* Mg₂Ir₂Sn (space group P4/mbm, #127): r²SCAN average volume per atom 17.1 Å³/atom
* PdVO₃ (space group Cmcm, #63): r²SCAN enthalpy of formation -1.53 eV/atom
* Gd₂OsO₇ (space group Pmma, #51): r²SCAN enthalpy of formation -2.36 eV/atom
* 2H-MoSe₂: HSE calculated bandgap energy 1.39 eV [experimental value: band gap = 1.09 eV]
* LuVCo2Sb2 (space group I-42d): a learned potential, which relaxed it where DFT didn't equilibrium volume predicted by a machine-learned interatomic potential 17.86 Å³/atom, energy of formation from structural optimisation using only a machine-learning force field -0.536 eV/atom, distance to the convex hull for the structure optimised solely with a machine-learnt potential 18 meV/atom
* Sc₂Zr₆In (space group P3m1, #156): r²SCAN enthalpy of formation -0.09 eV/atom
* CrSbO₄ (space group Cmmm, #65): r2SCAN+rVV10 net magnetization 0.00 μB per atom
* SrCa(CO₃)₂ (space group R3̄, #148): r²SCAN K_0 75 GPa
* AgBiTe₂ (space group P3m1, #156): r2SCAN+rVV10 density 7.32 g/cm³, energy relative to competing phases 29 meV/atom, cohesive energy (E_coh) 2.85 eV/atom [experimental value: AgBiTe2 (phase not stated): density = 8.14 g/cm³ (X-ray density)]
* La₂OS (space group R3̄m, #166): GGA-PBE K_0 96 GPa
* FeVO₃(OH) (space group P2₁/c, #14): r2SCAN+U current spin polarization P (maximized over direction) 0.0 %, largest altermagnetic splitting between spin-up and spin-down bands 0.00 eV, average altermagnetic spin splitting 0.000 eV, E(lowest non-altermagnetic order) − E(lowest altermagnetic order) -18.5 meV per magnetic atom
* SiHS (space group R3̄, #148): r²SCAN average volume per atom 25.4 Å³/atom